DFT results

Within transition-state theory on rev-vdW-DF2//r²SCAN+rVV10 (no better than guessing on published processes), the initial uptake of bis(acetylacetonato)dioxomolybdenum with no inhibitor on amorphous WO3 with 4.1 OH per nm² (a model of tungsten's native oxide) versus amorphous Si3N4 with 4.3 NH2 and 4.3 NH per nm² (precursor at 10 Pa) (remark: this method missed its lab check on sticking probabilities; first steps on ideal surfaces, not a film's selectivity; one patch of a glass that a learned potential made; the slab has a lower form; this approach missed its lab check on selectivity; uptake on Si3N4 may be too low; uptake on oxidised W is rough) is found to have a decimal log of the ratio of uptake rates on oxidized W and on Si$_3$N$_4$ at 150 °C of -0.7.